MACE-MPA-0 (machine-learned potential) predicts that Pd on the Ni site (4-fold site) in Ca2RhNi3Sb4 (#21) (1 in 9) has a substitution energy of -0.79 eV. HSE gives Nb on the Mo site (12-fold site) in Mo3B2 (#127) (1 in 18) (remark: doubtful: it includes the strain energy of another functional's geometry) a substitution energy of -0.41 eV. PET-MAD-S 1.6 (machine-learned potential) gives Te on the Ti site in 1T-TiSe2 (#164) (1 in 9) (remark: doubtful: it includes the strain energy of another functional's geometry) a substitution energy of 4.55 eV. OFR2 predicts that Ag on the Ti site in Ti2MoSb (#123) (1 in 16) has a substitution energy of 1.91 eV. r²SCAN gives B substituting for Si (site 1 of 2) in keatite (SiO2) (P43212) (1 in 12) a substitution energy of 4.49 eV. PET-MAD-S 1.6 (machine-learned potential) gives Zn on the Al site (site 1 of 2) in HfZrPd2Cu2Al2 (#115) (1 in 8) a substitution energy of 0.67 eV. DFT-LDA gives B on the N site in Sc4NS (#12) (1 in 6) (remark: doubtful: it includes the strain energy of another functional's geometry) a substitution energy of 4.02 eV. GGA-PBEsol predicts that O on the N site (next to 3 Zr) in Zr3Si3N8 (#146) (1 in 16) has a substitution energy of -1.74 eV. vdW-DF2 predicts that Ag substituting for Ti in Hf2Nb2TiC5 (R3m) (1 in 4) (remark: doubtful: it includes the strain energy of another functional's geometry) has a substitution energy of 7.03 eV. r²SCAN+rVV10 gives Sn on the Pb site (6-fold site) in PbS (#11) (1 in 16) a substitution energy of 0.31 eV. DFT-LDA predicts that Si substituting for Ga (site 4 of 6) in Ga3P2As (P3m1) (1 in 18) (remark: doubtful: it includes the strain energy of another functional's geometry) has a substitution energy of 1.24 eV. SevenNet-l3i5 (machine-learned potential) gives Nb on the Cr site in V4CrMn3 (#123) (1 in 4) a substitution energy of 1.17 eV.